First-principles data

Within PET-OMat-S (machine-learned potential), CdHgSSe (P3m1) is found to have a mean atomic volume of 28.4 Å³/atom.